cubic Ca2FeH6 [#225], constrained to the Ca2OsH6 lattice | DFT-PBEsol | mean NN distance 1.805 angstrom | mean bond length between the Fe site and its 6 nearest neighbours 1.596 angstrom
rhombohedral SrTi2HfO6 [#155], under 6 GPa pressure | DFT-r2SCAN | magnetic moment per atom 0.19 μB per atom
orthorhombic ZrSnSi2O8 [#71], under biaxial strain of -4.5% in the (001) plane | DFT-r2SCAN | conduction-band effective mass 1.26 m_e
Mg2Zn3O5 [Imm2] | MACE-MPA-0 (machine-learned potential) (remark: without LO-TO splitting) | highest phonon wavenumber at q = 0 (without LO–TO splitting) 550 cm-1
orthorhombic Ta2Nb2AsP3 [#25], -1.2% [100] uniaxial strain | PET-OMat-S (machine-learned potential) | E_strained − E_unstrained 1.671 meV atom⁻¹ | uniaxial stress (tension positive) -2.707 GPa
hexagonal MoTaTe4 [#187], under 3 GPa pressure | PBE+D3(BJ) | computed VBM–CBM gap 0.00 eV
CuNbO3 [R-3c], -2% biaxial strain in the (0001) plane | DFT-PBE (remark: doubtful) | ε⊥ (normal to the (0001) plane) 2.433 %
cubic RbH [#225], constrained to the KH lattice | DFT-PBEsol | shear modulus (VRH average) 11.24 GPa | isotropic Young's modulus in the Voigt–Reuss–Hill (VRH) scheme 28.93 GPa | stiffness matrix element C11 53.87 GPa | stiffness matrix element C12 7.10 GPa | stiffness matrix element C44 6.55 GPa
tetragonal MgCdSe2 [#122] | r2SCAN+rVV10 (remark: doubtful: it includes the strain energy of another functional's geometry) | E_f -1.08 eV atom⁻¹
orthorhombic Cu3Sn [#59] | DFT-PBE | D(E) averaged from about 0.2 eV below to about 0.2 eV above EF 0.282 states/eV per atom
monoclinic SnGeSiN4 [#6], -1% [100] uniaxial strain | DFT-PBEsol | maximum distance from Ge to its first-shell neighbors 1.886 angstrom | strain averaged over the two transverse directions 0.249 %
monoclinic Ir2Ni6GeSi7 [#6] | SevenNet-l3i5 (machine-learned potential) | E_f -0.53 eV atom⁻¹
monoclinic Bi2ScAlO6 [#12], constrained to the Bi2FeAlO6 lattice | DFT-PBEsol | mean NN distance 1.942 angstrom | mean bond length between the Sc site and its 6 nearest neighbours 1.944 angstrom
rhombohedral Al2PAs [#160] | SevenNet-0+D3(BJ) (machine-learned potential) | volume 21.5 Å3/atom
monoclinic HfSi3O8 [#3], ε_biax = +1.5% in the (001) plane, all other strains zero | HSE06@PBE | computed VBM–CBM gap 6.35 eV
Mn2Sb [P4/nmm], spins alternating (110) planes | DFT-r2SCAN | D(E) averaged from about 0.2 eV below to about 0.2 eV above EF 0.552 states/eV per atom | electron spin polarization in an energy window around EF 21.70 % | maximum site-projected spin moment 3.698 Bohr magnetons [measured: Mn2Sb (P4/nmm): ordered moment 2.1 μB (for Mn, site I, neutron diffraction)]